Rb2LiCrS4 [Fddd]
functional: r²SCAN+rVV10
nearest-neighbour bond length d(Cr–S): 2.12 angstrom
nearest-neighbour bond length d(Li–S): 2.35 angstrom
nearest-neighbour bond length d(Rb–S): 3.35 angstrom

BaPr$_2$CuO$_5$ [No. 127]
functional: DFT-r2SCAN
hole effective mass in the ab plane: 17 m_0
m$_h$* along c: 2.9 m_0

Ca$_4$AgSn$_3$ [No. 123]
functional: DFT-r2SCAN
orbital-resolved DOS at E$_F$ for Ca 3d (eV⁻¹ per Ca atom): 0.20
orbital-resolved DOS at E$_F$ for Ag 4d (eV⁻¹ per Ag atom): 0.011
orbital-resolved DOS at E$_F$ for Sn 5s (eV⁻¹ per Sn atom): 0.039
orbital-resolved DOS at E$_F$ for Sn 5p (eV⁻¹ per Sn atom): 0.40

BaCa2Au3 [Cmmm]
functional: DFT-r2SCAN
C$_{44}$: 19.0 GPa
C$_{55}$: 20.4 GPa
C$_{66}$: 16.6 GPa

MgCoIn$_2$ [No. 44]
functional: DFT-r2SCAN
nearest-neighbour bond length d(Co–In): 2.60 angstrom
nearest-neighbour bond length d(Mg–Co): 2.77 angstrom

Ce3TiO7 [Cmcm]
functional: r²SCAN+U
atomic volume: 14 Å3/atom

Ba$_2$Mn$_3$Bi$_2$O$_2$ [No. 139]
functional: DFT-r2SCAN
mean net atomic charge of Ba from Bader analysis: 1.42 e
mean net atomic charge of Mn from Bader analysis: 0.84 e
mean net atomic charge of Bi from Bader analysis: -1.25 e
mean net atomic charge of O from Bader analysis: -1.44 e

KBa$_2$CrCl$_8$ [No. 2]
functional: r²SCAN+U+rVV10
electron effective mass m$_n$* (density of states): 15 m_0
N$_c$ at 300 K: 1.5e+21 cm⁻³
energy offset of the next same-spin conduction band: 0.15 eV
valence-band hole effective mass: 17 m_0
DOS effective mass m*$_{DOS}$ (holes): 12 m_0
valence band effective density of states N$_v$ at 300 K: 1.1e+21 cm⁻³